crystal; symmetry; functional; total magnetic moment per atom [μB/atom]
Fe29 In1 O40; I-4; r2SCAN+U; 0.67
HfCuSn; P63mc; r2SCAN; 0.00